Computed values

With r²SCAN+rVV10, we obtain for bis(acetylacetonato)dicarbonylruthenium adsorbed on bare Mo(110) surface (1.54 nm² of surface per supercell) (remark: the adsorbed molecule has a nearly broken bond) an energy of molecular adsorption, with negative values meaning bound of -5.57 eV.